Simulation summary

According to transition-state theory on ωB97M-V//r2SCAN+rVV10, the reaction O-H* + MoCl5 → O-MoCl4* + HCl on a-HfO2 slab with 6.7 surface OH per nm² (1.19 nm² cell, gas at 10 Pa) (remark: not checked against measurements; one patch of a glass that a learned potential made; other bonds change too; with estimated vibrations) has an E_a for desorption of the gaseous product (Arrhenius, 250 °C) of 0.47 eV and a decadic logarithm of the rate constant for release of the gaseous product from the surface in s⁻¹ at 250 °C of 12.3.